Calculations on the zirconium–hydrogen complex (Zr_Al–Hᵢ) in wurtzite AlN (space group P6₃mc, No. 186) (charge +1, spin 1/2, about Cs symmetry, nucleus: N with 4 Al at 1.89 to 1.90 Å, 2.29 Å from the atom with the most spin) with hybrid DFT (HSE06) (remark: this charge is never the stable one) yield an isotropic part of the nitrogen-14 hyperfine tensor of 8.59 MHz, a dipolar hyperfine coupling T of ¹⁴N (A∥ = A_iso + 2T) of 3.66 MHz, a ¹⁴N nuclear quadrupole coupling constant of -0.10 MHz, a ηQ of 0.14, a local spin population from Voronoi analysis of 0.066 electrons and a s contribution to the site's PAW-sphere spin magnetisation of 0.004 electrons. Calculations on the iron–lithium complex (Fe_Ga–Li_Ga) in wurtzite GaN (charge +1, spin 3, about Cs symmetry, nucleus: N with 1 Fe at 1.84 Å, 2 Ga at 1.96 Å and 1 Li at 2.04 Å, 1.84 Å from the atom with the most spin) with PBEsol on HSE06 geometries (remark: may be spin-contaminated; not a gapped ground state in this method) yield an isotropic part of the nitrogen-14 hyperfine tensor of 2.81 MHz, a dipolar hyperfine coupling T of ¹⁴N (A∥ = A_iso + 2T) of -1.53 MHz, a ¹⁴N nuclear quadrupole coupling constant of 1.57 MHz and a local spin population from Voronoi analysis of 0.114 electrons.